Simulation summary

cubic Co3Rh intermetallic in Pm-3m, on the lattice of Ir3Rh by SCAN -> magnetization M 1.75 μB/atom
NaTbO2 in I41/amd, -0.5% biaxial strain in the (001) plane by LDA (VWN) -> magnetization M 1.50 μB/atom
orthorhombic FeRhPt4 intermetallic in Amm2 by HSE06 hybrid DFT -> magnetization M 1.12 μB/atom
Mn5SSe3Te in R3m, on the lattice of Zn5SSe3Te by r2SCAN+rVV10 -> magnetization M 2.48 μB/atom